First-principles data

Crystal; Case; Method; Remark; ω_max of H (harmonic) [1/cm]; Bader charge of H [e]
interstitial H in amorphous In-Hf-Zn oxide (In:Hf:Zn = 3:1:2); charge -1, with H bonded to In at 1.76 Å, Hf at 2.35 Å, and 2.66 Å from the nearest O; r²SCAN; "a learned potential made the glass; this method's wavenumbers just missed their lab check"; 1646; -0.42